Simulation summary

CHCCC(a) → CCCC(a) + H(a) on RuAl(110)-Al/Ru
functional: harmonic transition-state theory on rev-vdW-DF2
remark: this method missed its lab check on barriers
decadic logarithm of the forward rate coefficient in s⁻¹ at 200 °C: 7.6
decadic logarithm of the forward rate coefficient in s⁻¹ at 300 °C: 8.6
decadic logarithm of the forward rate coefficient in s⁻¹ at 400 °C: 9.3
log10 of the site-normalized backward rate constant in s⁻¹ at unit coverages, 300 °C: 7.2

surface reaction Ti(CH$_{3}$)Cl$_{3}$(ads) + H(ads) → Ti(CH$_{3}$)Cl$_{2}$(ads) + HCl(ads) on Si/Ti-terminated Ti$_{5}$Si$_{3}$(0001)
functional: harmonic transition-state theory on rev-vdW-DF2
remark: this method missed its lab check on barriers; the program warned about an electronic state; probably too high; no saddle, and the path may rise further
log10(k$_{f}$/s⁻¹) at 200 °C, per site at unit coverages: -21.4
log10(k$_{f}$/s⁻¹) at 300 °C, per site at unit coverages: -15.4
log10(k$_{f}$/s⁻¹) at 400 °C, per site at unit coverages: -11.1
log10 of the site-normalized backward rate constant in s⁻¹ at unit coverages, 300 °C: -1.6